1. low-density a-InGaZnO4 (ρ = 4.75 g/cm³), In atom (neighbours O at 2.05, 2.15, 2.15, 2.17 and 2.18 Å; nearest metal Ga at 3.07 Å; 3.03 Å from the defect) at an O vacancy holding one H (charge 0; as H on metal; the missing O was bonded to 2 In, 1 Ga and 1 Zn; nearest metals Zn at 2.0 Å, Ga at 2.2 Å, In at 2.6 Å, In at 2.9 Å and Ga at 3.2 Å): LAK on r²SCAN geometries (remark: a learned potential made the glass; this form is never the stable one in HSE06) net s spin on the atom (in its PAW sphere) 0.002 electrons, net p spin on the atom (in its PAW sphere) -0.001 electrons, net d spin on the atom (in its PAW sphere) 0.000 electrons
2. a free-standing (-101) film of 5 cation layers cut from monoclinic (P21/c) Hf0.5Zr0.5O2, Hf and Zr in alternate planes, bare: r²SCAN+rVV10 (remark: not checked against measurements) effective coordination number in cation layer 1 (counted from the face with the higher vacuum level) 5.0, effective coordination number in cation layer 2 (counted from the face with the higher vacuum level) 6.8, effective coordination number in cation layer 3 (counted from the face with the higher vacuum level) 6.6, effective coordination number in cation layer 4 (counted from the face with the higher vacuum level) 6.8, effective coordination number in cation layer 5 (counted from the face with the higher vacuum level) 5.0
3. the reaction Ti(NH3)(Cp)* → Ti(NH3)* + (Cp)* on N/Ti-terminated TiN(100): harmonic transition-state theory on r²SCAN+rVV10//rev-vdW-DF2 (remark: the same calculation in rev-vdW-DF2 missed its lab check on barriers) log10 of the forward rate constant in s⁻¹ (200 °C) -6.4, log10 of the forward rate constant in s⁻¹ (300 °C) -2.9, log10 of the forward rate constant in s⁻¹ (400 °C) -0.4, log10 of the backward rate constant in s⁻¹ (300 °C, per site at unit coverages) 11.7
4. LaAlO3 in its perovskite form, (001) film at 0% biaxial strain, space group C2/c, pseudocubic axes a ≤ b, single domain at 0 K and fixed strain: r²SCAN+rVV10 with PBEsol's Born charges and ε∞ (remark: not checked against measurements; its symmetry isn't settled) permittivity between fields of ±1 MV/cm (normal to the film) 26.3, polarization induced by 1 MV/cm (normal to the film) 2.24 μC/cm², energy density stored at 1 MV/cm (normal to the film) 1.12 J/cm³
5. Ni_Pt point defect in suspended monolayer 1T-PtS2: r²SCAN+rVV10+SOC (remark: such values missed their lab check) transition level above valence band (-1/-2) 2.72 eV, transition level below conduction band (-1/-2) -0.71 eV, transition level relative to the vacuum level (-1/-2) -3.88 eV
6. charge-compensated Nd-doped tetragonal HfO2 (P42/nmc) with Nd on 18.8% of cation sites and vacancies on 4.69% of O sites, stress-free, one quasi-random Hf26Nd6O61 cell: HSE06 on r²SCAN+rVV10 geometries (remark: the same calculation in r2SCAN+rVV10 missed its lab check; the polar phase is strongly distorted; the tetragonal cell is distorted, and is tetragonal only on average; nearer to cubic than to tetragonal) energy relative to the polar Pca21 phase -75.4 meV per formula unit
7. amorphous SiO2 with 4.1×10¹⁴ OH/cm², reaction O-H* + MoCl5 → O-MoCl4* + HCl at a full inhibitor layer of dichlorodimethylsilane (bound by SiMe2Cl2 + H* → SiC2H6Cl* + HCl; 2.8 per nm²), less one molecule per cell,, 1.45 nm² cell, gas at 10 Pa: transition-state theory on rev-vdW-DF2//r²SCAN+rVV10 (remark: not checked against measurements; one patch of a glass that a learned potential made; the slab has a lower form; with estimated vibrations) Arrhenius activation energy of the reaction from the adsorbed state (400 °C) 0.81 eV, log10 of the rate constant of the reaction from the adsorbed state in s⁻¹ (400 °C) 5.6, log10 of the reverse rate constant in s⁻¹ (400 °C) 6.5, Arrhenius activation energy of desorption of the gaseous product (400 °C) 0.16 eV, log10 of the rate constant of desorption of the gaseous product in s⁻¹ (400 °C) 13.1, log10 of the reaction probability per collision (400 °C) -7.7
8. β-gallium oxide (C2/m), La(Ga), octahedral Ga site, neutral, 1e20 defects/cm³: PBEsol (partly with r²SCAN force constants) + T-matrix and Boltzmann transport (remark: the same calculation in r2SCAN missed its lab check) mean phonon-defect scattering rate from the force-constant change alone (1.5 THz) 120 ns⁻¹, mean phonon-defect scattering rate from the force-constant change alone (2 THz) 40 ns⁻¹, mean phonon-defect scattering rate from the force-constant change alone (3 THz) 70 ns⁻¹, mean phonon-defect scattering rate from the force-constant change alone (4 THz) 85 ns⁻¹, mean phonon-defect scattering rate from the force-constant change alone (6 THz) 75 ns⁻¹
9. gas-phase dissociative ionization e⁻ + SnF4(thf) → SnF4 + THF⁺ + 2 e⁻, thf: tetrahydrofuran: PBE0-D3(BJ)//ωB97X-D3(BJ) (remark: not checked against measurements) thermochemical threshold energy at 0 K 10.04 eV
10. Mo(110), with half a layer of O in threefold hollows (2×1), band of the antisymmetric Mo-O stretch of O bonded to three Mo (the higher in wavenumber of 2 such; 8 modes per cell), 1.1 nm² cell: r²SCAN+rVV10 (remark: not checked against measurements) infrared intensity (per cell, field normal to the surface) 1.1 km/mol
11. rutile tin dioxide, Al(Sn), in its lowest form at each charge: HSEsol (remark: not checked against measurements) relaxation volume (charge -1, Fermi level at the valence band top) -7.2 Å³, relaxation volume (charge -1, Fermi level at the conduction band bottom) -15.7 Å³, slope of the formation energy with tensile biaxial strain in the (001) plane (charge -1, Fermi level at the valence band top) 80 meV/%, slope of the formation energy with tensile strain under uniaxial stress along [100] (charge -1, Fermi level at the valence band top) 16 meV/%
12. a 6-atom Co cluster on monolayer WS2: r²SCAN+rVV10 (remark: this method missed its lab check; reactions weren't searched for, so a lower one may exist) energy of a form that breaks surface bonds, relative to the lowest intact form -0.31 eV
13. monoclinic ZrO2 (P21/c), As on O's site, on the 4e site with 3 Zr + 1 O neighbours at a mean 2.21 Å: r²SCAN with HSE06 band edges (remark: the host's gap may be too narrow; this method missed its lab check) transition level above valence band (+3/+1) 2.68 eV, transition level below conduction band (+3/+1) 2.53 eV, transition level above valence band (+1/-1) 3.42 eV, transition level below conduction band (+1/-1) 1.79 eV
14. hydrogenated silicon nitride glass (SiN:H, H atomic fraction 20%) represented by Si44N62H26, one N2 molecule, at one cell's bottleneck, in a ring of 6 Si and 6 N atoms, centred 1.07 Å from the nearest atom of the undisturbed glass, closest contact N to H 2.14 Å: r²SCAN on r²SCAN+rVV10 geometries (remark: not checked against measurements; the glass is a bond-switching model; for the intact gas, which may also react with the glass) barrier to permeation (highest point of the easiest path through the glass, relative to the free gas) 3.94 eV, barrier to diffusion (highest point of the easiest path through the glass, relative to the lowest site) 4.06 eV
15. SiClF adsorbed on Si-terminated C54 TiSi2(111) with 17.6 × 10¹⁴ atoms/cm² of predeposited Si, 1.36 nm² cell: rev-vdW-DF2 (remark: the surface itself rearranges; the layer rearranges into a lower form than its reference; the layer has a lower arrangement that the search missed; the search may have missed a lower arrangement of the layer) shortest bond from adsorbate Si to surface Si 2.38 Å, F-Si bond length within the adsorbate 1.62 Å, Si-Cl bond length within the adsorbate 2.08 Å
16. gas-phase TaBr5···Al(C2H5)3 adduct formed prior to ligand exchange to Ta(C2H5)Br4 and Al(C2H5)2Br, singlet: ωB97X-D3(BJ) Al-Br distance (bond that the reaction forms) 2.65 Å, Al-Br Mayer bond order (bond that the reaction forms) 0.36
17. wurtzite Al0.67Sc0.33N with 8.33% Zn and 8.33% Hf on the cation sublattice, stress-free, one quasi-random Al24Sc16Hf4Zn4N48 cell: r²SCAN (remark: not checked against measurements) lattice constant a 3.335 Å, lattice constant c 4.995 Å
18. O2 adsorbate on the clean (111) surface of nickel, coverage 1.20 per nm², intact: r²SCAN+rVV10 (remark: at best metastable, as a reacted form is lower in r2SCAN+rVV10) deformation energy of the surface 0.12 eV, deformation energy of the adsorbate 1.42 eV, interaction energy of the deformed adsorbate and surface -3.31 eV, nonlocal dispersion term of the adsorption energy -0.18 eV, zero-point energy change on adsorption 0.04 eV, highest harmonic wavenumber of the adsorbate 717 cm-1
19. hexagonal wurtzite ZnO(0001) slab between the Si-terminated (111) surfaces of two NiSi2 electrodes shorted together, 8 cation planes thick, fluorite-type NiSi2 strained to fit the film, abrupt single-domain model, at the interface that the polarization points toward: r²SCAN+rVV10 (remark: not checked against measurements) distance from the film's outermost cations to the electrode's first plane 2.21 Å, buckling of the electrode's first plane 0.01 Å, Bader charge of the nearer half of the electrode -0.94 e/nm², mean Bader charge of the film's outermost O -1.25 e, greatest height of the film's O beyond its outermost cations -0.68 Å
20. As1 Ge1 Se1 (Pnna), Si(i): r²SCAN+rVV10 with HSE06 band edges (remark: a lower state may be missing; the guest may have taken a host atom's site; such peaks were too low in GaN) emission peak if radiative (electron capture at charge +1) 1.06 eV
21. Rh(111) under a methylated silica monolayer that faces it with 4 hydroxyl groups per Si8O12 cell, a model of a low-k dielectric: r²SCAN (remark: not checked against measurements; an idealized interface; one of the cells came out magnetic) work of adhesion 0.121 J/m²
22. germanium (Fd-3m), substitutional Al on the Ge site at the 30° Shockley partial dislocation, Burgers vector 1/6⟨112⟩, line along ⟨110⟩, glide plane (111), core structure: glide set, with its core atoms paired along the line, one defect per 16.1 Å of line: r²SCAN distance from Al to its nearest atom (in the bulk, charge -1) 2.45 Å, Löwdin charge of Al (in the bulk, charge -1) 0.14 e
23. polar orthorhombic (Pca21) HfO2 with Gd on 6.25% of the cation sites and compensating vacancies on 1.56% of the O sites, (111) film at -2% biaxial strain, one quasi-random Hf30Gd2O63 cell, single domain, axis 1 the long one and 3 along the polarization as counted from fluorite: r²SCAN+rVV10 (remark: not checked against measurements) elastic constant C11 427 GPa, elastic constant C22 407 GPa, elastic constant C33 396 GPa, elastic constant C23 140 GPa, elastic constant C13 142 GPa, elastic constant C12 179 GPa
24. reaction Si(SiH3)2(OH)-SiH3 + F⁻ (Si-Si cleavage, aqueous, Si cluster model), 1 further explicit water, etchant at 1 mol/L, associative path: PBE0-D3(BJ)/SMD//B3LYP-D4 (remark: this method missed its lab check; the change with temperature is unreliable; B3LYP-D4 and ωB97M-V disagree, so the saddle may be misplaced; with so few waters the separated reactants lie too high, so the etchant seems too reactive) log10 of the Eyring rate per bond in s⁻¹ (80 °C, 1 mol/L of etchant) 6.5
25. CaCdGe (P-62m), r2SCAN structure: r²SCAN + Boltzmann transport with a constant mean free path (remark: not checked against measurements; its Fermi surface is small, so slight doping could change this greatly) transverse orbital magnetoresistance Δρ/ρ (averaged over three axes, with field times mean free path at 100 T nm) 4.1 %, transverse orbital magnetoresistance Δρ/ρ (averaged over three axes, with field times mean free path at 1000 T nm) 230 %, longitudinal orbital magnetoresistance Δρ/ρ (averaged over three axes, with field times mean free path at 100 T nm) 1.1 %, longitudinal orbital magnetoresistance Δρ/ρ (averaged over three axes, with field times mean free path at 1000 T nm) 16 %
26. HF2⁻ attack on a Ge(OH)2F-SiH3 cluster representing SiGe with Ge–Si bond rupture in aqueous medium, 3 further explicit waters, etchant at 1 mol/L, associative path: ωB97M-V/SMD//B3LYP-D4 (remark: this method missed its lab check; B3LYP-D4 and ωB97M-V disagree, so the saddle may be misplaced; ωB97M-V's barriers for Ge and SiGe are far above those from measured etch rates) Gibbs energy barrier at 25 °C (largest rise from the reactants or any minimum reached first) 152.3 kJ/mol, log10 of the Eyring rate per bond in s⁻¹ (25 °C, 1 mol/L of etchant) -13.9, log10 of the second-order Eyring rate constant per bond in L mol⁻¹ s⁻¹ (25 °C, dilute limit) -13.9
27. F-terminated amorphous HfO2 (6.7 F nm⁻²), reaction SiMe3(NMe2) → SiMe3* + NMe2* (SiMe3(NMe2) = (dimethylamino)trimethylsilane), 1.19 nm² cell: optB88-vdW//r²SCAN+rVV10 (remark: r2SCAN+rVV10 missed its lab check on barriers; a lower path may exist; one patch of a glass that a learned potential made; the slab has a lower form) activation barrier (from the adsorbed state) 1.50 eV, transition-state energy (relative to the separated reactants) -0.06 eV
28. Ta4N3 (I4/mmm), Ta migration by the vacancy mechanism, an ordered alloy, self-diffusion, rich limits set by the pure elements or spontaneous vacancies, ignoring other compounds: optB86b-vdW on r²SCAN geometries (remark: the same calculation in r2SCAN missed its lab check; diffusion in real samples may be far faster) activation energy of diffusion with equilibrium vacancies (Ta-rich) 4.26 eV, activation energy of diffusion with equilibrium vacancies (N-rich) 3.46 eV
29. gas-phase reaction [Zn(OtBu)2]2 → 2 Zn(OtBu)2: r²SCAN-D4//PBE0-D3(BJ) (remark: not checked against measurements) dissociation enthalpy at 298 K 169.6 kJ/mol
30. B1 Ru1 Ta1 (Pmma), r2SCAN structure, axes b < c < a: LAK ballistic conductance per area (across the (001) plane) 0.202 ×10¹⁵ S/m², ballistic conductance per area (across the (100) plane) 0.399 ×10¹⁵ S/m², ballistic conductance per area (across the (010) plane) 0.870 ×10¹⁵ S/m², ballistic conductance per area (across the (110) plane) 0.844 ×10¹⁵ S/m², ballistic conductance per area (across the (101) plane) 0.274 ×10¹⁵ S/m², ballistic conductance per area (across the (011) plane) 0.781 ×10¹⁵ S/m²
31. O dangling bond (one Si back-bond) near the a-SiO2/1L-MoS2 interface, 0.5 Å into the amorphous SiO2 from interface 1: HSE06+D3(BJ) (remark: one site in one model; a metastable level; includes a wider rearrangement of the stack; not converged with the cell's size; this method missed its lab check) vertical level above valence band of monolayer MoS2 (charge +1 to 0) 1.85 eV, relaxation energy after the vertical transition (charge +1 to 0) 0.60 eV, vertical level above valence band of monolayer MoS2 (charge 0 to +1) -0.02 eV, relaxation energy after the vertical transition (charge 0 to +1) 1.28 eV, mass-weighted displacement ΔQ between the charge states (+1/0) 16.3 amu^½ Å
32. Si-terminated CoSi2(111) with subsurface interstitial S, 2.0 S atoms/nm², most stable site 2.58 to 5.16 Å deep: r²SCAN+rVV10 on rescaled rev-vdW-DF2 geometries (remark: the same calculation in rev-vdW-DF2 missed its lab check on pure metals; the thin clean slab is slightly more stable with its upper planes slid; metastable, as a structure with a displaced host atom lies over 1 eV lower) absorption energy (S taken from gaseous H2S minus H2, negative if exothermic) 3.66 eV, energy relative to S on the surface 4.79 eV